Calculated properties

Crystal, Theory, Unit-cell parameter a [Å], Unit cell dimension c [Å], measured
D022 VPt3, vdW-DF2, 4.004, 8.204, a = 3.86 Å (TiAl3 type (DO22))